DFT results

## Mn at the Σ5 (210)[001] symmetric tilt grain boundary in fcc Cu, substituting for Cu 1.7 Å from the boundary plane, one solute atom per 0.86 nm²
DFT (r2SCAN) results
remark: this method missed its lab check
solute binding energy relative to a substitutional site in bulk Cu, negative if bound: -0.21 eV